DFT results

Formula; Symmetry; Case; Method; Result
Mg11NiSr; P-1, triclinic; Ni_i^{0}, cell size N_atoms = 26; vdW-DF2; electronic density of states near the Fermi level (within about 0.4 eV) 0.505 states/eV per atom
Heusler Co2FeGa; -; Hf_Ga, 12.5% Hf doping; rVV10; "electronic density of states near the Fermi level (within about 0.4 eV) 0.529 states/eV per atom; DOS spin polarization near EF -15.54 %; cell spin magnetic moment 40.8 μ_B; highest spin magnetic moment among all atomic sites 2.844 μ_B"
hexagonal ZrO; P-62m; -; DFT (LDA); electronic density of states near the Fermi level (within about 0.4 eV) 0.114 states/eV per atom
HfRuSi; Pnma; -; OFR2; electronic density of states near the Fermi level (within about 0.4 eV) 0.413 states/eV per atom
AuGa5La; P4/mmm, tetragonal; -; DFT-r2SCAN; electronic density of states near the Fermi level (within about 0.4 eV) 0.377 states/eV per atom
cubic Laves phase Cr2Zr; -; Zr_Cr^{0}, cell size N_atoms = 24; DFT-PBEsol; electronic density of states near the Fermi level (within about 0.4 eV) 0.918 states/eV per atom
CoCr2SSe3; P1, triclinic; V_Se^{0} (site 3 of 3), cell size N_atoms = 28; DFT-HSE06; "electronic density of states near the Fermi level (within about 0.4 eV) 0.081 states/eV per atom; DOS spin polarization near EF -2.91 %; cell spin magnetic moment 1.999 μ_B; highest spin magnetic moment among all atomic sites 3.201 μ_B"
FeCoAs4; P2/m; -; DFT-HSE06; "electronic density of states near the Fermi level (within about 0.4 eV) 0.087 states/eV per atom; DOS spin polarization near EF 12.03 %; highest spin magnetic moment among all atomic sites 0.874 μ_B"
C3Mo2Sc2; P-1, triclinic; -; OFR2; electronic density of states near the Fermi level (within about 0.4 eV) 0.390 states/eV per atom
LaMo2Si2C; P4/mmm; -; DFT-PBEsol; electronic density of states near the Fermi level (within about 0.4 eV) 0.513 states/eV per atom
CSi7; Pm, monoclinic; P_Si (site 5 of 7), 1.79% P doping; DFT-r2SCAN; electronic density of states near the Fermi level (within about 0.4 eV) 0.104 states/eV per atom
Bi3CN2Sc9; P-3m1, trigonal; -; HSEsol; "electronic density of states near the Fermi level (within about 0.4 eV) 0.599 states/eV per atom; energy of mixing ΔE_mix (reference states: Sc3BiN and Sc3BiC, both in space group Pm-3m) -2.831 meV atom⁻¹"
Al3Pt2; P-3m1, trigonal; Zn_Pt, 3.57% Zn doping; DFT-HSE06; electronic density of states near the Fermi level (within about 0.4 eV) 0.143 states/eV per atom
Ca2MnPd9; P4/mmm, tetragonal; -; DFT-r2SCAN; "electronic density of states near the Fermi level (within about 0.4 eV) 0.725 states/eV per atom; DOS spin polarization near EF -8.81 %; highest spin magnetic moment among all atomic sites 4.283 μ_B"
Ta2Co; I4/mcm; -; AM05; electronic density of states near the Fermi level (within about 0.4 eV) 0.928 states/eV per atom
CHf4N6Ti3; R3m, rhombohedral; -; rev-vdW-DF2; electronic density of states near the Fermi level (within about 0.4 eV) 0.341 states/eV per atom
CuO4Sn3; -; F_O (next to 4 Sn) in a sheet, 1/16 substitution; DFT-HSE06; electronic density of states near the Fermi level (within about 0.4 eV) 0.106 states/eV per atom
PtSSe2Y4; P2/m, monoclinic; La_Y (next to 2 Pt, 1 S and 3 Se), 1/16 substitution; mBEEF; electronic density of states near the Fermi level (within about 0.4 eV) 0.541 states/eV per atom
CuIr2La2; C2/m, monoclinic; -; r2SCAN+SOC; electronic density of states near the Fermi level (within about 0.4 eV) 0.594 states/eV per atom
P2Rh3; C222, orthorhombic; Bi_P, 1/12 substitution; DFT-HSE06; electronic density of states near the Fermi level (within about 0.4 eV) 0.270 states/eV per atom
CGeSi; P-3m1, trigonal; V_C^{0}, cell size N_atoms = 24; GFN1-xTB (tight binding); electronic density of states near the Fermi level (within about 0.4 eV) 0.293 states/eV per atom
GeLa5Rh2; Fmmm, orthorhombic; Ge_Rh^{0}, cell size N_atoms = 32; DFT-HSE06; electronic density of states near the Fermi level (within about 0.4 eV) 0.653 states/eV per atom
MoSiV6; Pm-3, cubic; -; DFT (LDA); electronic density of states near the Fermi level (within about 0.4 eV) 0.984 states/eV per atom
epsilon-NTi2; P42/mnm, tetragonal; -; r2SCAN+SOC; electronic density of states near the Fermi level (within about 0.4 eV) 0.467 states/eV per atom